First-principles data

Mg2Ni2PtZn5 in #127 was studied in r²SCAN, where its DOS at the Fermi level (SOC included) equals 0.30 per eV per atom and its atomization energy per atom with SOC equals 2.80 eV per atom.
Sc3AuIn2 in #123 was studied in r²SCAN, where its DOS at the Fermi level (SOC included) equals 0.63 per eV per atom.
VRh6Pt5 in Cmmm was studied in r²SCAN, where its DOS at the Fermi level (SOC included) equals 1.00 per eV per atom and its atomization energy per atom with SOC equals 5.38 eV per atom.
Within r²SCAN, BaIrSi3 in #107 is found to have a DOS at the Fermi level (SOC included) of 0.37 per eV per atom.
Within r²SCAN, AgAu5Sn6 in #12 is found to have a DOS at the Fermi level (SOC included) of 0.38 per eV per atom.
Ag2AuAl in #12 was studied in r²SCAN, where its DOS at the Fermi level (SOC included) equals 0.25 per eV per atom.
Pd2Au5Al in #55 was studied in r²SCAN, where its DOS at the Fermi level (SOC included) equals 0.28 per eV per atom.
Within r²SCAN, TaNbGe in #69 is found to have a DOS at the Fermi level (SOC included) of 0.56 per eV per atom.
Hf3PdAl3Ge2 in #189 was studied in r²SCAN, where its DOS at the Fermi level (SOC included) equals 0.49 per eV per atom.
Within r2SCAN+rVV10, Sr3Pt3Bi4 in #220 is found to have a DOS at the Fermi level (SOC included) of 0.74 per eV per atom.
CsBeCrTe3 in #63 was studied in r2SCAN+rVV10, where its DOS at the Fermi level (SOC included) equals 0.13 per eV per atom.
Within r²SCAN, low-temperature phase MnBi is found to have a DOS at the Fermi level (SOC included) of 0.43 per eV per atom.
Within r²SCAN, Ba4Pt3 in #220 is found to have a DOS at the Fermi level (SOC included) of 0.52 per eV per atom.
Within r2SCAN+rVV10, CoTe2I in #12 is found to have a DOS at the Fermi level (SOC included) of 0.61 per eV per atom.
Within r²SCAN, MgScHfS4 in #74 is found to have a DOS at the Fermi level (SOC included) of 0.37 per eV per atom and an atomization energy per atom with SOC of 5.22 eV per atom.
ZrPt7Si2 in #139 was studied in r²SCAN, where its DOS at the Fermi level (SOC included) equals 0.23 per eV per atom and its atomization energy per atom with SOC equals 5.99 eV per atom.
CeZnSbO in #129 was studied in r²SCAN, where its DOS at the Fermi level (SOC included) equals 0.04 per eV per atom.
YPt4 in #74 was studied in r²SCAN, where its DOS at the Fermi level (SOC included) equals 0.67 per eV per atom and its atomization energy per atom with SOC equals 5.73 eV per atom.
CaLaInSn in #47 was studied in r²SCAN, where its DOS at the Fermi level (SOC included) equals 0.41 per eV per atom.
LaYSb in #129 was studied in r2SCAN+rVV10, where its DOS at the Fermi level (SOC included) equals 0.75 per eV per atom.
Cs4RbAu2H in #12 was studied in r²SCAN, where its DOS at the Fermi level (SOC included) equals 0.57 per eV per atom.
Within r²SCAN, RaCrN2 in #64 is found to have a DOS at the Fermi level (SOC included) of 0.16 per eV per atom.
Within r2SCAN+rVV10, Y4Bi2AsTe in P2/m is found to have a DOS at the Fermi level (SOC included) of 0.27 per eV per atom.
Within r²SCAN, HfTaB3 in #63 is found to have a DOS at the Fermi level (SOC included) of 0.13 per eV per atom and an atomization energy per atom with SOC of 7.40 eV per atom.
Ba2MgAu3Al4 in #115 was studied in r²SCAN, where its DOS at the Fermi level (SOC included) equals 0.57 per eV per atom.
Within r²SCAN, BaIrSi in #64 is found to have a DOS at the Fermi level (SOC included) of 0.36 per eV per atom.
SnIr2Te6 in C2/m was studied in r2SCAN+rVV10, where its DOS at the Fermi level (SOC included) equals 0.41 per eV per atom.
Within r²SCAN, Ho2Re3Si5 in P4/mnc is found to have a DOS at the Fermi level (SOC included) of 0.36 per eV per atom.
Within r²SCAN, Pt5Zn2Sn in #55 is found to have a DOS at the Fermi level (SOC included) of 0.18 per eV per atom.
Within r²SCAN, Ta5Mo4Fe in #123 is found to have a DOS at the Fermi level (SOC included) of 0.52 per eV per atom.
Within r2SCAN+rVV10, CuAuTe2 in #12 is found to have a DOS at the Fermi level (SOC included) of 0.29 per eV per atom.
BaCaMgAu2 in #119 was studied in r²SCAN, where its DOS at the Fermi level (SOC included) equals 0.58 per eV per atom.